First-principles data

Within optB88-vdW, Nb2MoWSe8 [Pmm2] is found to have a DOS within ~0.4 eV of E_F of 0.583 states/eV per atom and a mixing energy relative to NbMoSe₄ and NbWSe₄ in the Pmma structure of 0.018 meV atom⁻¹.
Within r2SCAN+rVV10, a neutral gallium-on-iron antisite in GaFe₂CrC [P4/mmm, tetragonal] (30 atoms/cell) is found to have a DOS within ~0.4 eV of E_F of 0.617 states/eV per atom, a spin polarisation near the Fermi level of -28.46 %, a net μ_spin per cell of 34.15 Bohr magnetons and a highest spin magnetic moment among all atomic sites of 2.227 Bohr magnetons.
Within GGA-PBEsol, a neutral manganese-on-tantalum antisite in Al₂Ir₂Mn₂VTa [P4̄m2, tetragonal] (32-atom supercell, elemental reference states) is found to have an energy of formation of 0.9 eV.
Within GGA-PBEsol, a (110) film of Fe2CuAl3 (about 8 Å thick, with Mn for the outermost Cu) is found to have a ⟨d_NN⟩ of 2.482 Å, a thickness d from the bottommost to the topmost atom of 6.787 Å and a distance from a substituted site to the nearest host atom in the film of 2.582 Å.